Crystal & Case & Theory & Remark & Result \\
\hline
Si on Zr's site in amorphous Ni50Zr50 & mean over sites & RPBE on r²SCAN geometries & not checked against measurements; a learned potential made the glass; some hops differ from the host atom's; only 1 site gave a value; sites were chosen for an easy hop of the host's atom & binding energy to a neighboring Zr vacancy (positive = attractive) -0.02 eV \\
OH-terminated bixbyite In2O3(111) with a bridging OH density of 3.4 nm⁻² & surface In atom (bonded to 5 O, and to N of the adsorbate; 1.6 Å below the adsorbate-free surface's top heavy atom) beside the adsorbed product of the step O-H* + ZrCp(NMe2)3 → O-Zr(C5H5)(NMe2)2* + HNMe2, at a coverage of 0.56/nm² & PBEsol ΔSCF on r²SCAN+rVV10 geometries & its lab check passed, but had no case like this; the product may have lower forms & XPS chemical shift of In 3d5/2 from the substrate component 0.17 eV \\